{"formula": "InGaZnO4 (amorphous, quench rate = 3 K/ps)", "case": "Ga atom (bonded to 4 O; 3.21 Å from the defect) at interstitial H (charge -1; as H on metal; nearest metals Ga at 1.7 Å, Zn at 1.9 Å, Ga at 2.4 Å, Ga at 2.6 Å and Ga at 3.2 Å)", "xc": "HSE06 on r2SCAN geometries", "remark": "such values missed their lab check; a learned potential made the glass; usually not the lowest form at this charge", "gallium-71 quadrupolar coupling C_Q [MHz]": 18.8}
{"formula": "amorphous form of Ga2O3", "case": "Ga atom (bonded to 5 O; 3.73 Å from the defect) at interstitial H (charge +1; as a hydroxyl; nearest metals Ga at 2.4 Å, Ga at 2.5 Å, Ga at 2.6 Å, Ga at 2.6 Å and Ga at 2.7 Å)", "xc": "r2SCAN", "remark": "such values missed their lab check; a learned potential made the glass", "gallium-71 quadrupolar coupling C_Q [MHz]": 14.9, "electric field gradient asymmetry parameter": 0.44}
{"formula": "amorphous 1:4:1 indium-gallium-zinc oxide", "case": "Ga atom (neighbours O at 1.82, 1.87, 1.88 and 1.88 Å; nearest metal Ga at 2.87 Å; 3.72 Å from the defect) at interstitial H (charge +1; as a hydroxyl; nearest metals In at 2.5 Å, In at 2.7 Å, Ga at 3.0 Å, In at 3.2 Å and In at 3.3 Å)", "xc": "LAK on r2SCAN geometries", "remark": "such values missed their lab check; a learned potential made the glass; the sign means little, as η is near 1", "gallium-71 quadrupolar coupling C_Q [MHz]": -10.6, "electric field gradient asymmetry parameter": 0.95}
{"formula": "amorphous 2:2:1 indium-gallium-zinc oxide", "case": "Ga atom (bonded to 4 O; 2.69 Å from the defect) at interstitial H (charge +1; as a hydroxyl; nearest metals Ga at 2.4 Å, In at 2.5 Å, Ga at 2.7 Å, Ga at 2.8 Å and In at 3.2 Å)", "xc": "r2SCAN", "remark": "such values missed their lab check; a learned potential made the glass", "gallium-71 quadrupolar coupling C_Q [MHz]": 11.8, "electric field gradient asymmetry parameter": 0.66}
{"formula": "amorphous 2:3:1 indium-gallium-zinc oxide", "case": "Ga atom (neighbours O at 1.87, 1.89, 1.91, 1.93 and 2.00 Å; nearest metal Ga at 2.84 Å; 2.24 Å from the defect) at an O vacancy (charge +2; the missing O was bonded to 1 In and 2 Ga; nearest metals In at 2.2 Å, Ga at 2.2 Å, Ga at 2.3 Å, In at 3.4 Å and Zn at 3.4 Å)", "xc": "r2SCAN", "remark": "such values missed their lab check; a learned potential made the glass", "gallium-71 quadrupolar coupling C_Q [MHz]": 17.7, "electric field gradient asymmetry parameter": 0.34}
{"formula": "amorphous In-Ga-Zn oxide (In:Ga:Zn = 1:3:2)", "case": "Ga atom (bonded to 4 O; 3.39 Å from the defect) at interstitial H (charge -1; as H on metal; nearest metals Zn at 1.7 Å, Zn at 1.7 Å, Zn at 2.4 Å, Zn at 3.1 Å and In at 3.1 Å)", "xc": "r2SCAN", "remark": "such values missed their lab check; a learned potential made the glass; usually not the lowest form at this charge; the sign means little, as η is near 1", "gallium-71 quadrupolar coupling C_Q [MHz]": 10.9, "electric field gradient asymmetry parameter": 0.95}